HSE06+D3(BJ) predicts that In$_{3}$Te$_{4}$ (R$\bar{3}$m, rhombohedral) (+3% uniaxial deformation along [0001]) has a density of states N(E) averaged over approximately E$_{F}$ ± 0.2 eV of 0.182 states/eV per atom, a strain energy of 3.286 meV/atom and a uniaxial stress (+ tensile, − compressive) of 1.150 GPa.